Simulation summary

According to r²SCAN, trigonal SrBi2S6 (space group P-31m) (+1% strain applied along the [1-100] axis) has a lattice constant a of 6.716 Å, a unit-cell edge length c of 6.556 Å, a density ρ of 4.564 g/cc, an avg. NN distance rNN of 2.665 Å, a minimum distance from S to its nearest neighbors of 2.615 Å and a d_max from S to its first coordination shell of 2.630 Å.
According to r²SCAN, Na3LiSr2O4 (space group Cm) (+1% biaxial strain in the (100) plane) has an atomic volume of 14.7 Å3/atom.